Ti2SiC (P63/mmc), (10-10) surface by r2SCAN meta-GGA => work function 4.10 eV
Mg3MoO6 (R-3) by HSE06 hybrid DFT => computed band gap 3.84 eV
Fe3PtN (Pm-3m) by r2SCAN meta-GGA => volume 11.4 Å³/atom
chalcopyrite BeGeP2 by r²SCAN+rVV10 => density 3.44 g/cm³, energy above competing phases -41 meV/atom, cohesive energy 4.10 eV/atom
MgIrGa (Pnma) by r2SCAN meta-GGA => net moment 0.00 μB/atom
(201)-oriented Ti2Rh5Ga surface (Pbam) by r2SCAN meta-GGA => surface energy 2.24 J/m2
RhIr2 (Immm) by r2SCAN meta-GGA => spin polarisation of the current, negative for the minority spin 0.00 %, lowest plasma frequency of any direction 7.98 eV, highest plasma frequency of any direction 9.12 eV, resistivity times mean free path 4.7 10⁻¹⁶ Ω m², resistivity times mean free path, along the best axis 4.0 10⁻¹⁶ Ω m², resistivity times mean free path, along the worst axis 5.2 10⁻¹⁶ Ω m²
Rb4SBr2 (I41/amd) by r²SCAN+rVV10 => net moment 0.00 μB/atom
SrLaGa3 (Cmcm) by r²SCAN+rVV10 => shear modulus 38 GPa, Young's modulus 90 GPa
Pu2Hg3Bi3 (P-4m2) by r2SCAN meta-GGA => net moment 0.00 μB/atom
Sc4Se5S (C2/m) by r²SCAN+rVV10 => shear modulus 34 GPa, Young's modulus 83 GPa
Y3Ge4 (Cmcm) by r2SCAN meta-GGA => mean surface energy of the equilibrium shape 1.03 J/m², share of the equilibrium shape on its main form of face 23 %, flatness of the equilibrium shape 1.047, elongation of the equilibrium shape 1.04, sphericity of the equilibrium shape 0.95, formation energy of a 5 nm particle -0.689 eV per atom